Within rev-vdW-DF2, monoclinic Hf2Se4Te6Zr3 [Cm] is found to have a formation enthalpy of -1.1 eV atom⁻¹.